| formula | space group | case | lab value | functional | remark | vacuum work function [eV] |
|---|---|---|---|---|---|---|
| Ag1 Al4 Co2 Ni1 (100) | Cmmm | 6.0 Å film | - | HSE06 | - | 3.8 |
| Rh4Ni3Ge | I4/mmm | (100) surface, 3.8 Å film | - | r²SCAN | - | 4.8 |
| plutonium(III) chloride (PuCl$_3$) | P6$_3$/m | (0001) slab, 4.2 Å film | - | r²SCAN | doubtful | 5.2 |
| La5SnTe4 | I4/m | (100) surface, 10.2 Å film | - | PBEsol | - | 3.0 |
| Al1 Pt1 Ta1 (110) | F$\bar{4}$3m | 6.4 Å film | - | r²SCAN | doubtful | 4.4 |
| Co1 Ni1 Pt2 (110) | P4/mmm | 5.7 Å film | - | r²SCAN | - | 5.1 |
| NbNiAs | - | (100) film, about 9 Å thick | - | HISS+SOC | - | 5.1 |
| Au2Ag3In2 | C2/m | (100) surface, 9.6 Å film | - | LDA | - | 4.5 |
| Ag1 Cu1 Hf2 (110) | P4mm | 7.0 Å film | - | r2SCAN+SOC | - | 4.2 |
| WMoIrAg | - | (001) film, about 10 Å thick (on the ordered crystal's own axes), with Ta for the outermost Mo | - | PBEsol | - | 4.0 |
| Mg4 Sn3 (001) | Immm | 11.3 Å film | - | HSE06 | - | 3.4 |
| RuCo2Cu | I-4m2 | (100) surface, 7.0 Å film | - | HSE06 | - | 4.4 |
| ε1-tricopper germanide (100) | Pmmn | 10.4 Å film | Cu3Ge (ε1 (orthorhombic), Pmmn): work function = 4.47 eV (film, epitaxial on c-plane sapphire, twinned, average over surface, KPFM) | PBEsol | - | 4.8 |
| Ir1 Mg1 Zn2 (100) | I4/mmm | 3.8 Å film | - | r²SCAN | - | 3.1 |
| Cr2 W1 | - | (001)-oriented film, about 13 Å thick | - | WC | doubtful | 3.1 |
| Al8 Ge1 Ir2 (010) | C2/m | 21.4 Å film | - | PBEsol | - | 4.4 |